Calculated properties

RPBE + dilute-defect thermodynamics run on Al5W (P6322, No. 182), Al excess of 0.2 at.% (remark: the same calculation in r2SCAN missed its lab check on diffusion in compounds; a lower path may exist; may depend on the cell's size) finished: effective activation energy at 300 °C of diffusion by the W interstitial, formation plus migration (along c) = 7.87 eV